{"formula": "KFeSiO4", "sg": "P63", "xc": "r²SCAN+U", "electric field gradient V_zz at K [×10²¹ V/m²]": -1.59, "K-site field-gradient asymmetry parameter": 0.00, "K quadrupolar coupling constant C_Q (absolute value) [MHz]": 2.32, "max. NQR freq. (K) [MHz]": 1.16, "electric field gradient V_zz at Fe [×10²¹ V/m²]": 0.86, "Fe-site field-gradient asymmetry parameter": 0.00}
{"formula": "SrLaMnTiO6", "sg": "P1", "xc": "r²SCAN+U", "band gap pressure coefficient [meV/GPa]": -23.3, "theoretical bandgap volume deformation potential α_V [eV]": 3.78, "theoretical dE_g^dir/d ln V [eV]": 3.65, "logarithmic volume derivative of the magnetic moment": 0.27, "bulk modulus of elasticity [GPa]": 162}
{"formula": "tetragonal YFeNiGe2", "sg": "I-4m2, #119", "xc": "r²SCAN", "Ni quadrupolar coupling constant C_Q (absolute value) [MHz]": 3.12, "max. NQR freq. (Ni) [MHz]": 1.57, "electric field gradient V_zz at Ge [×10²¹ V/m²]": 8.46, "Ge-site field-gradient asymmetry parameter": 0.49, "Ge quadrupolar coupling constant C_Q (absolute value) [MHz]": 40.1, "max. NQR freq. (Ge) [MHz]": 6.55}
{"formula": "Ba3CaRuO6", "sg": "R-3c", "xc": "r²SCAN", "electron effective mass m_n* (density of states) [mₑ]": 16, "N_c at 300 K [cm⁻³]": 1.6e+21, "energy offset of the next same-spin conduction band [eV]": 0.00, "m_h* [mₑ]": 3.7, "hole DOS effective mass [mₑ]": 3.5, "N_v at 300 K [cm⁻³]": 1.7e+20}
{"formula": "Nb2SiTe4", "sg": "P2/m", "xc": "r²SCAN+rVV10", "average interband contribution to Im(ε) in the 800–2500 nm range": 9.1}
{"formula": "hexagonal Ca2AgAl3", "sg": "P63/mmc, #194", "xc": "r²SCAN", "bulk modulus B_0 [GPa]": 63}
{"formula": "monoclinic C5H7NO5S", "sg": "P21/c, #14", "xc": "r²SCAN+rVV10 shifted to the HSE06 gap", "direct absorption onset at α = 1 μm⁻¹ [eV]": 6.21, "theoretical optical absorption onset relative to E_g [eV]": 0.10, "direct absorption onset at α = 10 μm⁻¹ [eV]": 6.84, "direct optical absorption coefficient α at λ = 589 nm [per μm]": 0.00, "maximum theoretical PV efficiency for a 0.5-micrometer-thick absorber (direct absorption only) [%]": 0.0}
{"formula": "monoclinic Sr2MnWO6", "sg": "C2/m, #12", "xc": "r²SCAN+U", "Mn quadrupolar coupling constant C_Q (absolute value) [MHz]": 5.97, "max. NQR freq. (Mn) [MHz]": 1.69, "electric field gradient V_zz at W [×10²¹ V/m²]": 3.07, "W-site field-gradient asymmetry parameter": 0.58}
{"formula": "cubic Y4FeGa12", "sg": "Im-3m, #229", "xc": "r²SCAN", "average Bader volume of Y [Å3]": 15.4, "average Bader volume of Fe [Å3]": 14.9, "average Bader volume of Ga [Å3]": 19.7}
{"formula": "orthorhombic Na2TlLaF8", "sg": "Pmmm, #47", "xc": "r²SCAN", "formation energy relative to the convex hull [meV/atom]": 27, "atomisation energy per atom [eV/atom]": 4.43, "crystallographic density D_x [g/cm3]": 5.37, "formation energy per atom including spin-orbit coupling [eV/atom]": -3.152}
{"formula": "orthorhombic RbNp2Cl7", "sg": "Cmmm, #65", "xc": "r²SCAN+rVV10", "electron effective mass m_n* (density of states) [mₑ]": 7.4, "N_c at 300 K [cm⁻³]": 5e+20, "energy offset of the next same-spin conduction band [eV]": 0.00, "ΔE from CBM to opposite-spin CBM [eV]": 0.82, "m_h* [mₑ]": 6.4, "hole DOS effective mass [mₑ]": 7.3}
{"formula": "orthorhombic NaCu2SnF8", "sg": "Cmmm, #65", "xc": "r²SCAN+U", "DOS at E_F with SOC [per eV per atom]": 0.32}
{"formula": "cubic CdPo (cadmium polonide)", "sg": "F-43m, #216", "xc": "r²SCAN+rVV10", "absorption cross section per particle volume (C_abs/V) for a small sphere immersed in water, 400 to 700 nm [μm²/μm³]": 10, "absorption cross section per particle volume (C_abs/V) for a small sphere immersed in water, 700 to 1350 nm [μm²/μm³]": 2.1}
{"formula": "monoclinic Na2PdF5", "sg": "C2/m, #12", "xc": "r²SCAN", "Pd–F nearest-neighbor distance [Å]": 1.94, "Na–F nearest-neighbor distance [Å]": 2.22}
{"formula": "tetragonal Mg6CuGa", "sg": "I4/mmm, #139", "xc": "r²SCAN", "L*": 95, "a* value": 0.00, "color parameter b*": 0.00, "CIE 1976 a,b chroma": 1}
{"formula": "orthorhombic Cs2Li2HfSe4", "sg": "C222, #21", "xc": "r²SCAN+rVV10", "theoretical E_gap [eV]": 2.94}
{"formula": "monoclinic K2Cu2MnTe4", "sg": "C2/m, #12", "xc": "r²SCAN+rVV10", "Cu atomic magnetic moment μ(Cu) [μB]": -0.05, "Mn atomic magnetic moment μ(Mn) [μB]": 4.10}
{"formula": "tetragonal Ru4RhAl5", "sg": "P4/mmm, #123", "xc": "r²SCAN", "Ru 4d contribution to N(E_F) in states per eV per Ru atom": 1.27, "Rh 4d contribution to N(E_F) in states per eV per Rh atom": 0.33, "Al 3p contribution to N(E_F) in states per eV per Al atom": 0.15}
{"formula": "rhombohedral Hf2MnFe3", "sg": "R-3m, #166", "xc": "r²SCAN", "unsigned on-site spin magnetic moment (Hf, w/ SOC) [μB]": 0.63, "unsigned on-site spin magnetic moment (Mn, w/ SOC) [μB]": 2.73, "unsigned on-site spin magnetic moment (Fe, w/ SOC) [μB]": 2.37, "total spin magnetic moment with spin-orbit coupling [μB per formula unit]": 7.24}
{"formula": "Ca2Au4AlSi3", "sg": "P-4m2", "xc": "r²SCAN", "bulk modulus B_0 [GPa]": 102}
{"formula": "cubic TiWCo4", "sg": "F-43m, #216", "xc": "r²SCAN", "unsigned on-site spin magnetic moment (W, w/ SOC) [μB]": 0.47, "unsigned on-site spin magnetic moment (Co, w/ SOC) [μB]": 1.64, "total spin magnetic moment with spin-orbit coupling [μB per formula unit]": 6.71}
{"formula": "hexagonal LaNbSi3", "sg": "P63/mmc, #194", "xc": "r²SCAN", "occupation n_3p per Si atom": 2.7, "normalized first moment of the occupied Si 3p projected density of states about E_F [eV]": -3.21}
{"formula": "cubic perovskite rubidium lead trichloride", "xc": "r²SCAN+SOC", "spin splitting of the valence band [meV]": 0.00, "coefficient α of the SOC-induced valence-band spin splitting [eV Å]": 0.00, "spin-orbit split-off energy of the conduction band [eV]": 1.73, "conduction-band spin splitting Δ_c [meV]": 0.00, "conduction-band spin-splitting constant α [eV Å]": 0.00}
{"formula": "Hg2SbF5", "sg": "P1", "xc": "HSE06", "theoretical E_gap [eV]": 3.11}